- hydroxylated α-Al2O3(0001) with 5.1 terminal and 5.1 bridging OH per nm², etch step *Al + *OH + HCl(g) → *Al-Cl + H2O(g) (HCl turning OH into H2O), cell area 1.37 nm²: r2SCAN+rVV10 (remark: the saddle covers only a later part of the step; charges from the smooth valence density) transition-state Bader charge q of the reacting aluminum atom 2.49 e, transition-state Bader charge q of the reacting oxygen atom -1.42 e, transition-state Bader charge q of the reacting chlorine atom -0.72 e, transition-state Bader charge q of the reacting hydrogen atom 0.67 e